DFT results

1. amorphous indium gallium zinc oxide with an atomic ratio of In:Ga:Zn = 5:1:6, O atom (bonded to 2 In and 2 Zn; 2.76 Å from the defect) at interstitial H (charge -1; as a hydroxyl; nearest metals Zn at 2.2 Å, Zn at 2.4 Å, In at 2.5 Å, Zn at 2.7 Å and In at 2.7 Å): HSE06 on r2SCAN geometries (remark: such values missed their lab check; a learned potential made the glass; it may ionize in a larger cell; metals trap two of the electrons, and in HSE06 such forms are almost never as stable as charge +1) ¹⁷O C_Q 4.60 MHz
2. amorphous gallium zinc oxide with an atomic Ga:Zn ratio of 1:2, O atom (bonded to 2 Ga and 1 Zn at 1.85 to 1.95 Å), quenched structure 7, no defects: r2SCAN meta-GGA (remark: such values missed their lab check; a learned potential made the glass) ¹⁷O C_Q 6.01 MHz, quadrupole asymmetry parameter η 0.13
3. amorphous indium gallium oxide with an atomic In:Ga ratio of 2:1, O atom (bonded to 3 In and 1 Ga at 1.87 to 2.30 Å), quenched structure 7, no defects: HSE06 on r2SCAN geometries (remark: such values missed their lab check; a learned potential made the glass) ¹⁷O C_Q 3.70 MHz
4. amorphous indium gallium zinc oxide with an atomic ratio of In:Ga:Zn = 2:3:1, O atom (bonded to 1 In and 2 Ga; 2.80 Å from the defect) at an O vacancy holding one H (charge +1; as H on metal; the missing O was bonded to 2 Ga and 1 Zn; nearest metals Ga at 1.7 Å, Zn at 2.2 Å, Ga at 2.2 Å, Zn at 2.8 Å and Ga at 3.2 Å): LAK on r2SCAN geometries (remark: such values missed their lab check; a learned potential made the glass; includes a lasting rearrangement of the glass; the sign means little, as η is near 1) ¹⁷O C_Q -3.82 MHz
5. amorphous indium gallium zinc oxide with an atomic ratio of In:Ga:Zn = 3:2:1, O atom (bonded to 3 In and 1 Zn; 3.76 Å from the defect) at an O vacancy with one H 2.9 Å away (charge -1; as H on metal; the missing O was bonded to 1 In, 1 Ga and 2 Zn; the metals nearest to the vacant site are Ga at 1.7 Å, In at 1.9 Å, Zn at 2.2 Å, Zn at 2.3 Å and In at 3.6 Å): LAK on r2SCAN geometries (remark: such values missed their lab check; a learned potential made the glass; it may ionize in a larger cell; metals trap two of the electrons, and in HSE06 such forms are almost never as stable as charge +1) ¹⁷O C_Q 2.50 MHz
6. amorphous indium zinc oxide with an atomic In:Zn ratio of 2:1, O atom (bonded to 2 In and 1 Zn; to 2 In and 2 Zn without the defect; 3.08 Å from the defect) at an O vacancy (charge +2; the missing O was bonded to 3 In and 1 Zn; nearest metals In at 2.3 Å, In at 2.3 Å, In at 2.6 Å, Zn at 2.7 Å and In at 3.3 Å): HSE06 on r2SCAN geometries (remark: such values missed their lab check; a learned potential made the glass; includes a lasting rearrangement of the glass) ¹⁷O C_Q 5.81 MHz
7. amorphous In-Ga-Zn oxide (In:Ga:Zn = 2:1:3), O atom (bonded to 2 In and 2 Zn; 2.96 Å from the defect) at an O vacancy holding one H (charge -1; as H on metal; the missing O was bonded to 1 In, 1 Ga and 1 Zn; nearest metals Zn at 1.7 Å, Ga at 1.7 Å, In at 2.3 Å, In at 2.8 Å and Zn at 3.2 Å): HSE06 on r2SCAN geometries (remark: such values missed their lab check; a learned potential made the glass; it may ionize in a larger cell; metals trap two of the electrons, and in HSE06 such forms are almost never as stable as charge +1) ¹⁷O C_Q -3.58 MHz
8. amorphous indium gallium zinc oxide with an atomic ratio of In:Ga:Zn = 1:2:1, O atom (bonded to 2 In, 1 Ga and 1 Zn; to 2 In and 1 Ga without the defect; 3.53 Å from the defect) at interstitial H (charge -1; as a hydroxyl; nearest metals In at 2.7 Å, In at 2.9 Å, Ga at 3.1 Å, Ga at 3.2 Å and In at 3.2 Å): LAK on r2SCAN geometries (remark: such values missed their lab check; a learned potential made the glass; metals trap two of the electrons, and in HSE06 such forms are almost never as stable as charge +1; includes a lasting rearrangement of the glass) ¹⁷O C_Q -3.59 MHz
9. amorphous indium gallium zinc oxide with an atomic ratio of In:Ga:Zn = 1:3:6, O atom (bonded to 1 Ga and 3 Zn; 3.70 Å from the defect) at an O vacancy (charge 0; the missing O was bonded to 1 Ga and 3 Zn; nearest metals Zn at 1.5 Å, Ga at 2.2 Å, Zn at 2.4 Å, Zn at 2.6 Å and Ga at 3.1 Å): LAK on r2SCAN geometries (remark: such values missed their lab check; a learned potential made the glass; it may ionize in a larger cell) ¹⁷O C_Q 2.82 MHz
10. a-InGaZnO4 cooled at a rate of 3 × 10¹² K/s, O atom (bonded to 1 In, 1 Ga and 1 Zn at 1.83 to 2.14 Å), quenched structure 6, no defects: r2SCAN meta-GGA (remark: such values missed their lab check; a learned potential made the glass) ¹⁷O C_Q 4.11 MHz, quadrupole asymmetry parameter η 0.40
11. amorphous indium gallium zinc oxide with an atomic ratio of In:Ga:Zn = 4:2:3, O atom (bonded to 2 In and 2 Zn; 3.57 Å from the defect) at an O vacancy with one H 3.4 Å away (charge -1; as H on metal; the missing O was bonded to 1 In, 1 Ga and 2 Zn; the metals nearest to the vacant site are In at 1.4 Å, In at 2.1 Å, In at 2.1 Å, Zn at 3.0 Å and Ga at 3.4 Å): HSE06 on r2SCAN geometries (remark: such values missed their lab check; a learned potential made the glass; metals trap two of the electrons, and in HSE06 such forms are almost never as stable as charge +1) ¹⁷O C_Q -3.41 MHz
12. amorphous In-Zn oxide (In:Zn = 1:2), O atom (bonded to 4 Zn; 3.22 Å from the defect) at interstitial H (charge -1; as a hydroxyl; nearest metals Zn at 2.5 Å, Zn at 2.5 Å, In at 2.7 Å, In at 2.9 Å and Zn at 3.0 Å): r2SCAN meta-GGA (remark: such values missed their lab check; a learned potential made the glass; it may ionize in a larger cell; metals trap two of the electrons, and in HSE06 such forms are almost never as stable as charge +1; includes a lasting rearrangement of the glass) ¹⁷O C_Q 2.56 MHz, quadrupole asymmetry parameter η 0.37
13. amorphous In-Ga oxide (In:Ga = 1:1), O atom (bonded to 1 In and 2 Ga; 2.86 Å from the defect) at an O vacancy (charge +2; the missing O was bonded to 3 In and 1 Ga; nearest metals In at 2.4 Å, In at 2.4 Å, Ga at 2.5 Å, In at 2.6 Å and Ga at 3.1 Å): r2SCAN meta-GGA (remark: such values missed their lab check; a learned potential made the glass; includes a lasting rearrangement of the glass) ¹⁷O C_Q 3.11 MHz, quadrupole asymmetry parameter η 0.87
14. In2O3 (amorphous), O atom (bonded to 3 In; 3.92 Å from the defect) at an O vacancy (charge 0; the missing O was bonded to 4 In; nearest metals In at 2.0 Å, In at 2.2 Å, In at 2.5 Å, In at 2.5 Å and In at 3.4 Å): HSE06 on r2SCAN geometries (remark: such values missed their lab check; a learned potential made the glass; it may ionize in a larger cell) ¹⁷O C_Q 5.42 MHz
15. amorphous Ga-Zn oxide (Ga:Zn = 5:1), O atom (bonded to 2 Ga and 2 Zn; 2.51 Å from the defect) at interstitial H (charge +1; as a hydroxyl; nearest metals Ga at 2.3 Å, Ga at 2.4 Å, Ga at 2.6 Å, Zn at 2.6 Å and Ga at 3.1 Å): HSE06 on r2SCAN geometries (remark: such values missed their lab check; a learned potential made the glass) ¹⁷O C_Q -3.51 MHz
16. amorphous In-Ga-Zn oxide (In:Ga:Zn = 1:4:1), O atom (bonded to 1 In and 2 Ga; 3.85 Å from the defect) at an O vacancy with one H 2.0 Å away (charge -1; as H on metal; the missing O was bonded to 1 In and 2 Ga; the metals nearest to the vacant site are Ga at 1.5 Å, In at 1.6 Å, Ga at 2.3 Å, Ga at 3.3 Å and Zn at 3.6 Å): r2SCAN meta-GGA (remark: such values missed their lab check; a learned potential made the glass; metals trap two of the electrons, and in HSE06 such forms are almost never as stable as charge +1) ¹⁷O C_Q 6.98 MHz, quadrupole asymmetry parameter η 0.14